DFT results

| crystal | case | theory | force on WCl at 176.33 fs (positive back toward the surface) [eV/Å] | force on WCl at 241.58 fs (positive back toward the surface) [eV/Å] | force on WCl at 330.89 fs (positive back toward the surface) [eV/Å] |
|---|---|---|---|---|---|
| initially clean W(110) surface with Cl at a coverage of 7.1 × 10¹⁴ cm⁻² | recoil ejection of WCl from the surface, kick along the outward normal to the group WCl as a whole with ligands that it shared with its neighbours, which has 10 W-W, 1 W-Cl and 2 Cl-W bonds to the surface and whose W lies 1.93 Å below the highest atom, 0.85 nm² cell at 0 K, one trajectory after a recoil of 12.68 eV | r2SCAN molecular dynamics | 1.50 | 0.72 | 0.22 |